Simulation summary

At the r2SCAN level, Ba4Zr15N20 (P-1, triclinic) shows a calculated density of 6.64 g/cm^3, a cohesive energy Ec of 6.58 eV atom⁻¹ and a Fermi-level density of states of 0.255 per eV per atom.

According to r2SCAN, Y2Rh2Si (C2/c, monoclinic) has a calculated density of 7.03 g/cm^3, a decomposition energy (negative if stable) of 45 meV per atom, a cohesive energy Ec of 5.75 eV atom⁻¹ and a Fermi-level density of states of 0.65 per eV per atom.

At the r2SCAN level, Nb11N14 (R3) shows a calculated density of 7.07 g/cm^3, a cohesive energy Ec of 6.71 eV atom⁻¹ and a Fermi-level density of states of 0.191 per eV per atom.

At the r2SCAN level, Li8SrPb3Ge4S16 (I-4m2, tetragonal) shows a calculated density of 3.88 g/cm^3, a decomposition energy (negative if stable) of 1 meV per atom and a cohesive energy Ec of 3.75 eV atom⁻¹.

At the r2SCAN level, CdCoO3 (Pnma) shows a calculated density of 6.94 g/cm^3, a decomposition energy (negative if stable) of 146 meV per atom and a cohesive energy Ec of 3.92 eV atom⁻¹.

At the r2SCAN level, PdAg3 (Pm-3m, cubic) shows a calculated density of 10.76 g/cm^3, a decomposition energy (negative if stable) of -1 meV per atom, a cohesive energy Ec of 3.25 eV atom⁻¹ and a Fermi-level density of states of 0.29 per eV per atom.

At the r²SCAN+U level, CaPbV2O8 (Cc, monoclinic) shows a calculated density of 4.98 g/cm^3 and a decomposition energy (negative if stable) of 78 meV per atom.

According to r²SCAN+rVV10, Al2SbAs (C2, monoclinic) has a calculated density of 4.04 g/cm^3, a decomposition energy (negative if stable) of 21 meV per atom and a cohesive energy Ec of 3.74 eV atom⁻¹.

According to r2SCAN, Be2GeSiN4 (Pmc21) has a calculated density of 4.14 g/cm^3, a decomposition energy (negative if stable) of 3 meV per atom and a cohesive energy Ec of 5.47 eV atom⁻¹.

According to r2SCAN, SrHfN2 (Pna21, orthorhombic) has a calculated density of 6.74 g/cm^3, a decomposition energy (negative if stable) of 21 meV per atom and a cohesive energy Ec of 6.03 eV atom⁻¹.

According to r2SCAN, LiSr2(SO4)2(OH) (P31) has a calculated density of 3.39 g/cm^3 and a cohesive energy Ec of 4.81 eV atom⁻¹.

According to r2SCAN, HfTi5C4 (C2/m, monoclinic) has a calculated density of 6.10 g/cm^3, a decomposition energy (negative if stable) of 94 meV per atom, a cohesive energy Ec of 6.84 eV atom⁻¹ and a Fermi-level density of states of 0.57 per eV per atom.

At the r2SCAN level, NdNiAl (P-62m, hexagonal) shows a calculated density of 6.61 g/cm^3, a decomposition energy (negative if stable) of 7 meV per atom and a Fermi-level density of states of 0.71 per eV per atom.

According to r2SCAN, TiV7O16 (Pm, monoclinic) has a calculated density of 4.01 g/cm^3, a decomposition energy (negative if stable) of 10 meV per atom, a cohesive energy Ec of 6.17 eV atom⁻¹ and a Fermi-level density of states of 0.12 per eV per atom.

At the r²SCAN+rVV10 level, InBi3 (I-42d, tetragonal) shows a calculated density of 9.82 g/cm^3, a decomposition energy (negative if stable) of 124 meV per atom, a cohesive energy Ec of 2.45 eV atom⁻¹ and a Fermi-level density of states of 0.62 per eV per atom.

According to r2SCAN, Ru4Si3 (Pnma, orthorhombic) has a calculated density of 9.13 g/cm^3, a cohesive energy Ec of 6.15 eV atom⁻¹ and a Fermi-level density of states of 0.388 per eV per atom.